Computed values

Calculations on the band of the bend of OH bonded to Si (the lower in wavenumber of 2 such; one mode per cell) at the reacting site before the step O-Ru(EtCp)* + N2H4 → O-Ru(NHNH2)* + EtCpH (earlier: Ru(EtCp)(dmpd) binds at O-H and loses dmpd as Hdmpd; dmpd = 2,4-dimethylpentadienyl) on α-cristobalite SiO2(101) with 4.9 single silanols per nm² (1.6 nm² cell) with GGA-PBEsol (remark: such values missed their lab check in r2SCAN+rVV10; another conformer than in r2SCAN+rVV10) yield a vibrational frequency in the harmonic approximation of 1001 1/cm.